HSEsol gives calcium pyrotantalate (space group Fd3̄m) a net magnetic moment μ of 0.00 Bohr magnetons per atom.

r2SCAN+rVV10 gives LiMoSe₂ (space group P1̄) a net magnetic moment μ of 0.00 Bohr magnetons per atom.

r2SCAN+U gives Ba2NiIrO6 (space group P-6m2) a net magnetic moment μ of 0.00 Bohr magnetons per atom.

r²SCAN gives Sr4Ni3O10 (space group I4/mmm) a net magnetic moment μ of 0.00 Bohr magnetons per atom.

r²SCAN gives LiTa₂N₃ (space group P6₃/mcm) a net magnetic moment μ of 0.00 Bohr magnetons per atom.

r²SCAN predicts that Cd2GeS4 (space group Fd-3m) has a net magnetic moment μ of 0.00 Bohr magnetons per atom.

r²SCAN predicts that GeB₂O₄ (space group Pbcn) has a net magnetic moment μ of 0.00 Bohr magnetons per atom.

HSE06+D3 predicts that NaMg₂BiTe (space group Pnma) has a net magnetic moment μ of 0.00 Bohr magnetons per atom.

r2SCAN+rVV10 gives CaTaN₂ (space group R3̄m) a net magnetic moment μ of 0.00 Bohr magnetons per atom.

r²SCAN gives Cu15V9O32 (space group C2/m) a net magnetic moment μ of 0.07 Bohr magnetons per atom.

r²SCAN predicts that BaSc2S4 (space group Pnma) has a net magnetic moment μ of 0.00 Bohr magnetons per atom.

r²SCAN gives RhCu₃H (space group R3m) a net magnetic moment μ of 0.00 Bohr magnetons per atom.

r²SCAN predicts that Hf3Hg2C2 (space group R-3m) has a net magnetic moment μ of 0.00 Bohr magnetons per atom.

r²SCAN predicts that ThNp₃O₈ (space group Pm3̄m) has a net magnetic moment μ of 0.75 Bohr magnetons per atom.

r²SCAN predicts that Bi₃Ga₅O₁₂ (space group P2) has a net magnetic moment μ of 0.00 Bohr magnetons per atom.

r2SCAN+rVV10 predicts that Na2LiBa4AgTe4F4 (space group P222) has a net magnetic moment μ of 0.00 Bohr magnetons per atom.

r²SCAN predicts that Hf₃MnBe₅ (space group P6̄2m) has a net magnetic moment μ of 0.00 Bohr magnetons per atom.

r2SCAN+U gives ZnMnTeO₆ (space group P312) a net magnetic moment μ of 0.00 Bohr magnetons per atom.

r²SCAN predicts that Pt₂NiGa (space group P4/mmm) has a net magnetic moment μ of 0.22 Bohr magnetons per atom.

r²SCAN gives Pd3Hg (space group Cmmm) a net magnetic moment μ of 0.00 Bohr magnetons per atom.

r2SCANh gives Ga₃₂As₇P₂₄N (space group P4̄3m) a net magnetic moment μ of 0.00 Bohr magnetons per atom.

r2SCAN+rVV10 predicts that Zn₂SeF₂ (space group P4̄m2) has a net magnetic moment μ of 0.00 Bohr magnetons per atom.

r2SCAN+rVV10 predicts that InSbS₃ (space group R3̄) has a net magnetic moment μ of 0.00 Bohr magnetons per atom.

r2SCAN+rVV10 predicts that NaLi₂SF (space group P6₃/mmc) has a net magnetic moment μ of 0.00 Bohr magnetons per atom.